First-principles data

1. NbW2 (Fmmm, #69): DFT-r2SCAN density of electronic states g(E) within roughly 0.2 eV on either side of the Fermi level 0.433 states/eV per atom, average Fermi velocity 7.926 10⁵ m/s
2. Ga2Al2PAs3 (R3m, #160): DFT (LDA) cell length a 3.934 Å, c 38.55 Å